Ga3In3As4Sb2 (space group No. 6), neutral Ga vacancy (site 3 of 3), 24 atoms per supercell, pure elements as reference
functional: PET-OMAD-S (machine-learned potential)
formation energy E_f: 1.78 eV

BiSb3SeTe5, neutral Sb vacancy (site 3 of 3) in a sheet, 20 atoms per supercell, pure elements as reference
functional: PBEsol
formation energy E_f: 1.55 eV

RuIrCu2Al8 (space group C222), neutral Cu-on-Al antisite (next to 11 Al, 2 Cu and 2 Ru), 36-atom cell, from the pure elements
functional: PBEsol
formation energy E_f: 1.00 eV

InSc7N8 (space group No. 47), neutral In on the Sc site (site 1 of 4), 32 atoms per supercell, pure elements as reference
functional: PBEsol
formation energy E_f: 4.80 eV

GaCuPd6 (space group No. 123), neutral Cu on the Pd site (site 1 of 2), 32 atoms per supercell, pure elements as reference
functional: HSE06
remark: doubtful: it includes the strain energy of another functional's geometry
formation energy E_f: -0.10 eV

Zn2HgSeTe2 (space group No. 156), neutral Hg vacancy (next to 4 Te), 36 atoms per supercell, pure elements as reference
functional: optPBE-vdW
remark: doubtful: it includes the strain energy of another functional's geometry
formation energy E_f: 0.21 eV

AuPd3Mg4 (space group No. 166), neutral Pd on the Au site, 32 atoms per supercell, pure elements as reference
functional: PBEsol
formation energy E_f: -0.21 eV

PdIrRu (space group No. 156), neutral Pd vacancy (site 1 of 2), 54 atoms per supercell, pure elements as reference
functional: PET-OMat-S (machine-learned potential)
formation energy E_f: 1.21 eV

Zn2Cd2S3Te (space group No. 6), neutral Cd vacancy (next to 4 S), 32 atoms per supercell, pure elements as reference
functional: LDA
remark: doubtful: it includes the strain energy of another functional's geometry
formation energy E_f: 3.52 eV

ZnHg7Se3Te5 (space group No. 8), neutral Hg vacancy (site 4 of 7), 48 atoms per supercell, pure elements as reference
functional: r2SCAN
formation energy E_f: 1.53 eV

Zr6IrSb2 (space group P31m), neutral Sb vacancy, 27-atom cell, from the pure elements
functional: HSE06
remark: doubtful: it includes the strain energy of another functional's geometry
formation energy E_f: 4.91 eV

Ga4TeS3 (space group No. 156), neutral Te on the S site (site 1 of 3), 32 atoms per supercell, pure elements as reference
functional: r2SCAN+D3(BJ)-ATM
formation energy E_f: 0.91 eV

VHfS2Se2 (space group No. 8), neutral S vacancy (next to 2 Hf and 1 V), 36 atoms per supercell, pure elements as reference
functional: r2SCAN+D3(BJ)
formation energy E_f: 2.15 eV

Hg2Cd4Se5Te (space group No. 156), neutral Te vacancy, 48 atoms per supercell, pure elements as reference
functional: MACE-MPA-0+D3(BJ) (machine-learned potential)
formation energy E_f: 2.07 eV

ZnLi2GeO4 (space group No. 31), neutral Ge on the Zn site, 32 atoms per supercell, pure elements as reference
functional: r2SCAN
formation energy E_f: 2.62 eV

SnGa6AgCa2 (space group No. 115), neutral Sn on the Ga site (site 3 of 4), 30 atoms per supercell, pure elements as reference
functional: SG4
remark: doubtful: it includes the strain energy of another functional's geometry
formation energy E_f: 0.52 eV

GaAg8 (space group No. 139), neutral Ag vacancy (next to 10 Ag and 2 Ga), supercell of 27 atoms, under gallium-rich conditions
functional: PET-MAD-S 1.6 (machine-learned potential)
formation energy E_f: 0.73 eV

RuSrGe3 (space group No. 194), neutral Ge self-interstitial, 30 atoms per supercell, pure elements as reference
functional: optB88-vdW
remark: doubtful: it includes the strain energy of another functional's geometry
formation energy E_f: 3.59 eV

Sn3Ge3STe5 (space group No. 1), neutral Sn vacancy (next to 6 Te), 24 atoms per supercell, pure elements as reference
functional: PET-MAD-S 1.6 (machine-learned potential)
formation energy E_f: 0.43 eV

Mo7Nb (space group No. 166), neutral Nb on the Mo site (site 1 of 3), supercell of 32 atoms, under niobium-rich conditions
functional: vdW-DF-C09
remark: doubtful: it includes the strain energy of another functional's geometry
formation energy E_f: -0.41 eV

Na2YAgI6 (space group R3), neutral Na interstitial, 30-atom cell, from the pure elements
functional: PBEsol
formation energy E_f: -0.24 eV

TlAsTe2 (space group No. 160), neutral Tl vacancy, 28 atoms per supercell, pure elements as reference
functional: HSE06
remark: doubtful: it includes the strain energy of another functional's geometry
formation energy E_f: 0.92 eV

Sr5MgZn2 (space group Fmmm), neutral Mg vacancy, 32-atom cell, from the pure elements
functional: PET-MAD-S 1.6 (machine-learned potential)
formation energy E_f: 0.51 eV

Mn12La (space group No. 139), neutral Mn vacancy (10-fold site), supercell of 26 atoms, under manganese-rich conditions
functional: r2SCAN
remark: doubtful: it includes the strain energy of another functional's geometry
formation energy E_f: -0.17 eV